## Ba3Au2P4 in C2/m
PET-OMat-S (machine-learned potential) results
shear modulus (Hill average): 30.76 GPa
Young's modulus (Hill average): 78.00 GPa
Poisson's ratio (Hill average): 0.268
longitudinal speed of sound in a polycrystal: 3.811 km/s
transverse speed of sound in a polycrystal: 2.146 km/s
elastic Debye temperature: 240.9 K

## MoPd7 in I4/mmm, -1.5% biaxial strain in the (100) plane
PET-MAD-S 1.6 (machine-learned potential) results
volume: 14.7 Å³ per atom

## trigonal ScY₆GaN₈ in P3m1, #156
revTPSS results
mean electron effective mass: 0.47 electron masses

## monoclinic Mg₄WTe₃O₁₆ in C2, #5, -3% biaxial strain in the (001) plane
GLLB-SC results
mean electron effective mass: 0.71 electron masses